First-principles data

[DFT (r2SCAN)] ZrNbCu2Ge4 (space group P4mm, tetragonal): unscreened free-electron (Drude) plasma energy = 3.22 eV, smallest principal value of unscreened ħω_p = 1.84 eV, lowest plasmon energy = 18.14 eV, solar-weighted absorptance of an optically thick sample = 44 %, T_vis of a 10 nm film = 18 %, spectral extent of optical hyperbolicity = 0.07 eV
[r²SCAN+rVV10] MnH2C6O4S (space group C2/c, monoclinic): hole eff. mass (16° from ab-plane normal) = 17 m₀
[DFT (r2SCAN)] V5Ru2 (space group C2/m, monoclinic): unscreened free-electron (Drude) plasma energy = 5.12 eV, smallest principal value of unscreened ħω_p = 4.92 eV, lowest plasmon energy = 10.57 eV, solar-weighted absorptance of an optically thick sample = 36 %, T_vis of a 10 nm film = 12 %, spectral extent of optical hyperbolicity = 0.00 eV
[DFT (r2SCAN)] Zn3Ga3Al2 (space group P-1): modulus of rigidity (G) = 13.2 GPa, modulus of elasticity = 37.0 GPa, Poisson's ratio (μ) = 0.40, density ρ = 5.87 g/cm^3, modulus of hydrostatic compression = 50.7 GPa, universal anisotropy index A^U = 6.5
[r²SCAN+U+rVV10] nickelbischofite (NiCl2·6H2O): formation energy relative to the convex hull = 0.0 meV per atom, density ρ = 2.07 g/cm^3; vs experiment: density = 1.932 g/cm³ (nickelbischofite, X-ray)
[DFT (r2SCAN)] CaAu2Al4 (space group Pnma): average Bader charge of Ca = 1.32 e, average Bader charge of Au = -3.38 e, average Bader charge of Al = 1.36 e
[DFT (r2SCAN)] Tl2W2O7 (space group P21/c, monoclinic): average Bader charge of Tl = 0.84 e, average Bader charge of W = 3.09 e, average Bader charge of O = -1.12 e
[DFT (r2SCAN)] Rh2Au3Zn4 (space group P-3m1, trigonal): mean Bader basin volume V_Bader of Rh = 16.6 Å3, mean Bader basin volume V_Bader of Au = 18.7 Å3, mean Bader basin volume V_Bader of Zn = 10.8 Å3
[DFT (r2SCAN)] Sr11Ru4O24 (space group I41/a, tetragonal), Ru-99 Mossbauer data: average Mössbauer isomer shift (IS) referenced to ruthenium metal = 0.47 mm/s
[r²SCAN+rVV10] CsIn2NpI6 (space group R3): Np spin moment magnitude (with SOC) = 3.72 μB, total spin magnetic moment with spin-orbit coupling = 3.89 μB per formula unit
[r²SCAN+U] RbLuCoO3 (space group Cmcm, orthorhombic): distance between the nearest cobalt and oxygen atoms = 1.92 Å, distance between the nearest lutetium and oxygen atoms = 2.25 Å, distance between the nearest rubidium and oxygen atoms = 2.98 Å
[DFT (r2SCAN)] BaRuInGa2 (space group P4/mmm, tetragonal): spectral extent of optical hyperbolicity = 0.04 eV, absorptive part ε2 of the interband dielectric function averaged from 800 to 2500 nm = 6.9
[r²SCAN+U] NiAmAtO6 (space group P312): mean Bader basin volume V_Bader of Ni = 8.6 Å3, mean Bader basin volume V_Bader of Am = 15.3 Å3, mean Bader basin volume V_Bader of At = 13.9 Å3, mean Bader basin volume V_Bader of O = 13.3 Å3
[r²SCAN+rVV10 shifted to the HSE06 gap] CsK2Cu3P2 (space group R-3m): real part of the refractive index at 589 nm with the electric field perpendicular to c = 3.32, nc(589 nm) = 2.79
[r²SCAN+rVV10] HgC4N3H5Cl2 (space group P21/m, monoclinic): H 1s electron count per atom (filled states) = 0.6, DOS-weighted average of E − E_VBM over occupied H 1s states = -6.59 eV, Cl 3p electron count per atom (filled states) = 5.6, DOS-weighted average of E − E_VBM over occupied Cl 3p states = -2.02 eV
[DFT (r2SCAN)] ScIr2Ga4 (space group R-3m, rhombohedral): unscreened free-electron (Drude) plasma energy = 5.72 eV, smallest principal value of unscreened ħω_p = 3.93 eV, lowest plasmon energy = 18.50 eV, solar-weighted absorptance of an optically thick sample = 43 %, T_vis of a 10 nm film = 31 %, spectral extent of optical hyperbolicity = 0.00 eV
[r²SCAN+rVV10] Rb4La3CeS8 (space group R-3m): Rb 4p electron count per atom (filled states) = 6.0, DOS-weighted average of E − E_VBM over occupied Rb 4p states = -11.73 eV, La 5d electron count per atom (filled states) = 1.7, La 4f electron count per atom (filled states) = 0.2, DOS-weighted average of E − E_VBM over occupied La 4f states = -2.46 eV, Ce 5d electron count per atom (filled states) = 1.7
[DFT (r2SCAN)] ScNi2Rh (space group P4/mmm, tetragonal): partial DOS of Sc 3d states at EF per eV and Sc atom = 0.37, partial DOS of Ni 3d states at EF per eV and Ni atom = 0.60, partial DOS of Rh 4d states at EF per eV and Rh atom = 0.66
[DFT (r2SCAN)] Na2Cr2SnSe6 (space group C2/m, monoclinic): average chromium spin moment with its induced spin polarisation included = 3 μB
[hybrid DFT (HSE06)] Cs4CaPb3F12 (space group Im-3m): theoretical electronic band gap = 4.57 eV
[DFT (r2SCAN)] Ba4Ir3NbO12 (space group R-3m, rhombohedral): slope of Eg versus pressure = 10.8 meV/GPa, theoretical derivative of the band gap with respect to ln V = -1.56 eV, theoretical volume deformation potential of the minimum direct band gap = -2.64 eV, modulus of hydrostatic compression = 145 GPa
[r²SCAN+rVV10 shifted to the HSE06 gap] Tm2H2BrCl3 (space group P3m1, trigonal): long-wavelength refractive index = 1.99, high-frequency dielectric constant ε∞ = 3.97, refractive index at 589 nm = 2.04, Δn(λ → ∞) = 0.094, birefringence at 589 nm = 0.107, Abbe coefficient = 32
[DFT (r2SCAN)] YbReN3 (space group C2/c, monoclinic): effective mass mn* for electrons 6° away from [10−1] = 1.0 m₀, b-axis electron effective mass = 2.0 m₀, effective mass mn* for electrons 26° away from [101] = 2.4 m₀
[DFT (r2SCAN)] Sr4Ru2O9 (space group P321, trigonal), Ru-99 Mossbauer data: average Mössbauer isomer shift (IS) referenced to ruthenium metal = 0.06 mm/s